Q: What does HSE give for the complex formed by interstitial H and a Ga atom occupying an Al lattice site in wurtzite aluminum nitride (charge 0, spin 1/2, about Cs symmetry, nucleus: N with 4 Al at 1.88 to 1.93 Å and 1 H at 2.11 Å, 2.11 Å from the atom with the most spin) (remark: this charge is never the stable one)?
A: The net p spin on the atom (in its PAW sphere) is 0.044 electrons.

Q: What does PBE0-D3(BJ) on r2SCAN+rVV10 geometries give for the reaction Si-N + HCl → Si-Cl + H-N of one molecule with one Si-N bond in silicon-rich a-SiN:H ([H] = 13 at.%, cell composition Si52N56H16) (at one 1.76 Å bond picked for a low product, with the attacked Si bonded to 1 H, 2 N and 1 Si, and the leaving N to 3 Si at angles of 119° and 125° to the bond) (remark: the glass is a bond-switching model; the highest of 2 saddles; leaves out any barrier to the bond's final parting; a higher saddle may lie on the way)?
A: The calculated gap of the cell at Γ (at the transition state) is 4.06 eV.

Task: estimate the HSE result for Rh on In's site in zinc-blende InP (F-43m) (net spin 2 μB at charge 0 and 3 μB at charge -1) (remark: the spin is unsure; such values missed their lab check).
Answer: emission width at 0 K (electron capture at charge 0) 0.14 eV and emission width at 0 K (hole capture at charge -1) 0.14 eV

Q: What does transition-state theory on r2SCAN+rVV10 give for the reaction H2O(g) → OH* + H* (dissociative adsorption; OH goes to the Ge adatom and H to the Ge rest atom) at an adatom and the nearest rest atom (bare Ge and bare Ge) on clean Ge(111)-(2×2) adatom reconstruction (surface cell area 1.66 nm²) (remark: this method missed its lab check on barriers)?
A: The log10 of the rate of crossing the barrier in s⁻¹ (from the gas at 1 Torr, per free site, 300 °C) is 0.2, the log10 of the rate of crossing the barrier in s⁻¹ (from the gas at 1 Torr, per free site, 400 °C) is 0.5, the log10 of the rate of crossing the barrier in s⁻¹ (from the gas at 1 Torr, per free site, 500 °C) is 0.8, the log10 of the rate constant of crossing the barrier in s⁻¹ (from the adsorbed state, 300 °C) is 7.1, the log10 of the rate constant of crossing the barrier in s⁻¹ (from the adsorbed state, 400 °C) is 7.7 and the log10 of the rate constant of crossing the barrier in s⁻¹ (from the adsorbed state, 500 °C) is 8.1.

Q: What does HSE06 on r2SCAN geometries give for an In atom (bonded to 5 O; to 6 O without the defect; 2.32 Å from the defect) at an O vacancy with one H 2.6 Å away (charge -1; as H on metal; the missing O was bonded to 3 In; the metals nearest to the vacant site are In at 1.9 Å, In at 2.2 Å, In at 2.3 Å, In at 2.9 Å and Zn at 3.2 Å) in amorphous 10:1:1 indium-gallium-zinc oxide (remark: such values missed their lab check, which had only other elements; a learned potential made the glass; it may ionize in a larger cell; metals trap two of the electrons, and in HSE06 such forms are almost never as stable as charge +1)?
A: The quadrupole coupling C_Q of ¹¹⁵In is -221 MHz.

Task: estimate the ωB97M-V/C-PCM//B3LYP-D4 result for F⁻ attack on a Ti(OH)3-OTi(OH)3 cluster representing TiO2 with Ti–O bond rupture in aqueous medium (1 explicit waters added, 1 mol/L etchant, incoming group attaches to the metal first) (remark: this method missed its lab check; includes the metal's uptake of water; the metal may hold too few waters; with so few waters the separated reactants lie too high, so the etchant seems too reactive; forms with a further bridge, which can be much lower, were left out).
Answer: Gibbs energy of the reactant complex relative to the separated reactants (25 °C) -34.5 kJ/mol, Gibbs energy of the first transition state relative to the separated reactants (Ti-F forms, 25 °C) -22.7 kJ/mol, Gibbs energy of the intermediate relative to the separated reactants (with the bond whole and a new group other than water on the metal, 25 °C) -61.2 kJ/mol, Gibbs energy of the second transition state relative to the separated reactants (Ti-O breaks, 25 °C) -22.4 kJ/mol and Gibbs energy of the product complex relative to the separated reactants (25 °C) -28.1 kJ/mol

Task: estimate the optB88-vdW//rev-vdW-DF2 result for the reaction TiCpCl3* + Si* → TiCpCl2* + SiCl* on Si/Ti-terminated Ti5Si3(0001) (remark: this method puts whole depositions too far uphill; the program warned about an electronic state; an adsorbate's ring lies on the surface, and has nearly left its metal).
Answer: reaction energy (each species adsorbed separately) -0.94 eV

Q: What does r2SCAN+rVV10 on rescaled rev-vdW-DF2 geometries give for one palladium atom incorporated on the molybdenum sublattice of Mo3Si at 0.6 Å below the silicon-terminated (110) face (remark: the same calculation in rev-vdW-DF2 missed its lab check on pure metals)?
A: The substitution energy (Pd taken from solid Pd, Mo returned to solid Mo) is -0.03 eV and the segregation energy (from the like site 4.1 Å deep, negative if this site is favored) is -1.43 eV.